crystal	system	functional	remark	result
Si(100)-(2×1) surface with every surface dimer terminated by one H per atom	etch step (*Si)2(*SiH)SiH + HBr(g) → (*Si)2SiHBr + *SiH2 (HBr breaking the Si-Si dimer bond), simulation cell with a 1.18 nm² cross-section parallel to the surface	RPBE//r²SCAN+rVV10	not checked against measurements	reactant adsorption energy before reaction (negative means binding) 0.08 eV; reaction energy referenced to the separated reactants -0.43 eV
α-cristobalite SiO2(101) with 4.9 single Si-OH groups per nm²	reaction O-H* + SiMe3(NMe2) → O-SiMe2(NMe2)* + CH4 (first ligand exchange), cell cross-section 1.63 nm² parallel to the surface	ωB97M-V//r²SCAN+rVV10	not checked against measurements	reactant adsorption energy (negative if bound) -0.93 eV; ΔE_rxn from the separated reactants to the separated products -1.86 eV; ΔE_rxn from the separated reactants to the separated products, at the most favourable site found -2.00 eV; energy of the adsorbed products relative to the separated reactants, before desorption -1.99 eV; desorption energy of the gas-phase product 0.13 eV